DFT results

According to DFT-r2SCAN, monoclinic CuMg4O5 in C2/m has a nearest-neighbour Cu–O distance of 1.97 Å and a nearest-neighbour Mg–O distance of 2.02 Å.

According to r2SCAN with HSE06 band edges, H in an interstitial position in rhombohedral ScInO3 in R-3 (under the most favorable growth conditions for the defect) has a defect formation energy E^f for a mid-gap Fermi level of 0.57 eV.

At the r2SCAN with HSE06 band edges level, a Si-on-B substitution in rhombohedral BaAl2O(BO3)2 in R32 shows a ZPL (h⁺ capture at q = 0) of 3.21 eV, a relaxation energy for hole capture in charge state 0 of 2.00 eV, a mean phonon energy of the q → q + 1 hole-capture transition with q = 0 of 58 meV, a classical barrier for nonradiative hole capture in charge state 0 of 0.19 eV, a peak emission energy Eem for hole capture at charge 0 (if radiative) of 1.22 eV and an emission bandwidth at room temperature for hole capture by a center of charge 0 of 0.89 eV.

According to DFT-HSE06, Al on Si's site next to C on Si's site in 4H-SiC in P63mc has a transition level ε(0/-) measured from the VBM of 0.39 eV and a transition level ε(0/-) measured down from the CBM of 2.75 eV.

At the r2SCAN with HSE06 band edges level, a Ga antisite on the Sr site in monoclinic SrGa2Si2O8 in P21/c (under the most favorable growth conditions for the defect) shows a formation energy at the VBM for charge state +1 of 0.18 eV, a formation energy at the VBM for charge state 0 of 2.90 eV and a formation energy at the VBM for charge state -1 of 6.18 eV.

At the DFT-r2SCAN level, a neutral Zn vacancy in β-Zn2P2O7 in C2/m (Zn-rich) shows a formation energy E_f of 6.81 eV.

According to DFT-r2SCAN, orthorhombic HoZn2(001) surface in Imma (2 Zn termination above Ho) has a Δz of surface Zn (positive away from the slab center) of -0.14 Å.

According to r2SCAN with HSE06 band edges, an Ag-on-Ga substitution in zinc-blende GaAs in F-43m (remark: further charges may be stable) has an unpaired-electron count n_unp at a net charge of -1 of 1 and an unpaired-electron count n_unp at a net charge of -2 of 0.00.

According to DFT-HSE06, a Se antisite on the In site in orthorhombic LiInSe2 has a transition level ε(+/0) measured from the VBM of 1.10 eV, a transition level ε(+/0) measured down from the CBM of 1.55 eV, a transition level ε(0/-) measured from the VBM of 1.43 eV and a transition level ε(0/-) measured down from the CBM of 1.22 eV.

According to r2SCAN with HSE06 band edges, a P antisite on the Al site in orthorhombic GaAl4P5 in Imm2 (crystallographic site 4d, (x, y, z) = (0, 0.4, 0)) has an unpaired-electron count n_unp at a net charge of +2 of 0.00, an unpaired-electron count n_unp at a net charge of +1 of 1, an unpaired-electron count n_unp at a net charge of 0 of 0.00 and an unpaired-electron count n_unp at a net charge of -1 of 1.

According to DFT-r2SCAN, chalcopyrite-type ZnSiP2(101) surface (half a plane of P termination above Zn, from the bulk band edges) has an ionization potential (IP) of 5.19 eV.

At the r2SCAN with HSE06 band edges level, a Fe-on-Mg substitution in orthorhombic MgSiAsP in I212121 shows a transition level ε(+/0) measured from the VBM of 0.45 eV, a transition level ε(+/0) measured down from the CBM of 1.44 eV, a transition level ε(0/-) measured from the VBM of 1.67 eV and a transition level ε(0/-) measured down from the CBM of 0.22 eV.

According to DFT-r2SCAN, BaB2O4 in R3c has an E above hull of 8 meV atom⁻¹, an E_coh of 6.58 eV/atom and a crystal density of 3.83 g/cm3. Experimentally, it has a density of 3.849 g/cm³ (β).

At the r2SCAN with HSE06 band edges level, a Mg-on-Al substitution in rhombohedral GaAl7O12 in R-3 (Wyckoff position 18f (0.0, 0.5, 0.15)) (remark: further charges may be stable) shows a ZPL energy for electron capture by the 0 charge state of 5.82 eV, a dFC (electron capture, initial charge state 0) of 1.39 eV, an average phonon energy for electron capture in charge state 0 of 74 meV, a lower limit of the Huang-Rhys parameter for electron capture at q = 0 of 18.9, a classical electron capture barrier for charge state 0 of 3.52 eV and a peak photon energy emitted if electron capture by the 0 charge state is radiative of 4.43 eV.

At the r2SCAN+rVV10 level, the (11-20) surface of Cd5TeSe4 in P3m1 (ending in Cd5TeSe4 over Cd5TeSe4) shows a specific surface energy of 0.39 J/m².

At the DFT-r2SCAN level, a dilute Sn solute in L12 Cu3Al in Pm-3m (remark: it replaces Al; with a chemical potential of -0.61 eV for the replaced atom) shows a solution energy relative to the elemental solute of 0.61 eV.

At the DFT-r2SCAN level, monoclinic Ba12V4O19 in C2/m shows an average volume per atom of 17.9 A^3/atom.

According to DFT-HSE06, a Br-on-Se substitution in hexagonal Rb2Se2 in P-62m (remark: further charges may be stable) has a transition level ε(+/0) measured from the VBM of 0.68 eV, a transition level ε(+/0) measured down from the CBM of 1.19 eV, a transition level ε(0/-) measured from the VBM of 0.72 eV and a transition level ε(0/-) measured down from the CBM of 1.15 eV.

At the r2SCAN+rVV10 with HSE06 band edges level, a Hg antisite on the Cd site in monoclinic HgCd2S3 in Cc (4a site at x = 0.5, y = 0.08, z = 0.5, growth conditions giving the lowest defect formation energy) shows a defect formation energy E^f for a mid-gap Fermi level of 0.08 eV.

According to DFT-r2SCAN, a chemically disordered alloy of Ca3SrIrO6 in R-3c has an enthalpy of formation of -2.56 eV/atom.

At the DFT-HSE06 level, orthorhombic Ca3As4(101) surface in Fdd2 (As termination above As and 2 Ca, from the bulk band edges) shows an ionization potential (IP) of 4.11 eV.

At the r2SCAN+rVV10 with HSE06 band edges level, a S-on-O substitution in beta-PbO in Pbcm (under the most favorable growth conditions for the defect) (remark: further charges may be stable) shows a defect formation energy E^f for a mid-gap Fermi level of 1.06 eV.

At the r2SCAN+rVV10 with HSE06 band edges level, a K-on-Ba substitution in NaCl-type BaSe (remark: further charges may be stable) shows a transition level ε(0/-) measured from the VBM of 0.36 eV and a transition level ε(0/-) measured down from the CBM of 2.45 eV.

At the r2SCAN+rVV10 level, the (11-24) surface of NiAs-type MgTe in P63/mmc (ending in MgTe over MgTe) shows a specific surface energy of 0.54 J/m².